Simulation summary

## Cu₄Rh₂La (I4/mmm), neutral missing lanthanum atom, calculated in a cell of 28 atoms
DFT (r2SCAN) results
density of electronic states g(E) within roughly 0.4 eV on either side of the Fermi level: 0.750 states/eV per atom